Computed values

Crystal, Space group, System, Functional, Remark, Result, observed
ScSbSe3, "R3m, rhombohedral", -, r²SCAN+rVV10, -, formation energy -1.09 eV/atom, -
Cs2LiTaO4, "Pm-3n, cubic", -, PBE0, -, calculated band gap 4.30 eV, -
PbAl9P9Te2S36, P1, -, HSE06 with spin-orbit coupling, -, share of the conduction edge's spins on one axis in HSE06 63 %; spin splitting at the conduction edge in HSE06 304 meV; band gap with spin-orbit coupling in HSE06 1.02 eV; share of the valence edge's spins on one axis in HSE06 99 %; spin splitting at the valence edge in HSE06 20 meV; linear coefficient of the valence edge's spin splitting in HSE06 0.48 eV Å, -
BaSn7S8, "R3, rhombohedral", -, r²SCAN+rVV10, -, magnetic moment 0.00 μB/atom, -
Mg15NiO16, "P4/mmm, tetragonal", -, r²SCAN+U, -, largest atomic moment 1.68 μB; magnetisation 0.00 T; lead of parallel spins over the best other order -47 meV per magnetic atom, -
MgHgCd2Se4, I-42m, -, Boltzmann equation in r²SCAN+rVV10, -, "share of the lattice thermal conductivity that is tunnelling between modes at 300 K by the Boltzmann equation in r2SCAN 7.70 %; ratio of the best direction's lattice thermal conductivity to the worst's at 300 K by the Boltzmann equation in r2SCAN 1.05; lattice thermal conductivity in its worst direction at 300 K by the Boltzmann equation in r2SCAN 1.32 W/(m K); mean width of the phonons, as a share of their frequency, at 300 K by the Boltzmann equation in r2SCAN 3.64 %; mean lattice thermal conductivity at 300 K by the Boltzmann equation in r2SCAN 1.36 W/(m K)", -
Sc2Ru3Si, P63/mmc, -, r²SCAN, the magnetic order is undecided, magnetic moment 0.30 μB/atom, -
PaNbO5, "Pbcm, orthorhombic", element: O, "r²SCAN, harmonic", -, root-mean-square displacement of O along one axis at 298 K by r2SCAN 0.095 Å, -
2H-MoSe2, -, -, a thermal average over PBEsol's bands (fitted to HSE06's), -, holes' conductivity mass on HSE06's bands 0.919 mₑ, -
Sr3Nb3Mo4S14F3, "P-6, hexagonal", -, HSE, -, calculated band gap 1.55 eV, -
Na2NiTiO4, "P2/c, monoclinic", -, r²SCAN+U, -, largest atomic moment 1.68 μB; magnetisation 0.00 T; lead of parallel spins over the best other order -2 meV per magnetic atom, -
Li2Hf3N4, "R-3m, rhombohedral", -, r²SCAN, -, formation energy -1.58 eV/atom, -
Mo2Ge, "I4/mcm, tetragonal", -, r²SCAN, -, volume 15.3 Å³/atom, -
MgTlAlGeAs4, I-4, "wavelength: 630, thickness: 600, diameter: 10, bias: 0.5, gap: HSE06, bands: semilocal", AMSET (on r²SCAN's bands), -, mobility of electrons in the photodiode 1870.8 cm²/(V s); mobility of holes in the photodiode 98.3 cm²/(V s), -
Zn2BeTe3, "Cmc21, orthorhombic", -, an optimally tuned hybrid with spin-orbit coupling, -, calculated band gap 2.82 eV, -
CsCuHfTe3, "Cmcm, orthorhombic", -, r²SCAN+rVV10, -, volume 31.6 Å³/atom, -
SiO2 (010), "P212121, orthorhombic", -, r²SCAN, -, work function 7.01 eV, SiO2 (phase not stated): work function 5 eV
InAl2BiSb2, I-4m2, -, "r²SCAN+rVV10, Reuss's bound at 300 K", -, Reuss bulk modulus at 300 K by r2SCAN 48.8 GPa, -
PdCr2F8, "P-1, triclinic", temperature: 300, HSE, -, share of the heat-carrying phonons' scattering that is by four-phonon collisions at 300 K by the Boltzmann equation in HSE06 17.0 %; free path beyond which half of the heat is carried at 300 K by the Boltzmann equation in HSE06 19.0 nm, -
B9C2N9, R3m, -, r²SCAN, -, density 3.50 g/cm³; energy above competing phases 95 meV/atom; cohesive energy 6.85 eV/atom, -
Y2S3 (001), "P-4m2, tetragonal", -, r²SCAN, -, ionization potential 6.39 eV, -
SrS2O6, "R-3, rhombohedral", -, G0W0@r²SCAN (with r²SCAN's spin-orbit coupling added), -, calculated least direct gap by G0W0 with spin-orbit coupling 8.58 eV; calculated excess of the least direct gap over the band gap by G0W0 with spin-orbit coupling 0.09 eV, -
Cu16O7, "I-43m, cubic", "temperature: 600, bands: hse06, doping: 21", "Boltzmann transport with scattering in proportion to the density of states (r²SCAN's bands fitted to HSE06's, with spin-orbit coupling)", -, "Seebeck coefficient with 10²¹ electrons per cm³ at 600 K, with scattering in proportion to the density of states -97 μV/K; Seebeck coefficient with 10²¹ holes per cm³ at 600 K, with scattering in proportion to the density of states 42 μV/K", -
MgNiSi (102), "Pnma, orthorhombic", no spin, r²SCAN, -, surface energy 1.38 J/m2, -